Task: estimate the DFT-LDA result for rhombohedral scandium zinc indium oxide (ScZnInO4) (R3m).
Answer: mean electron mass 0.26 electron masses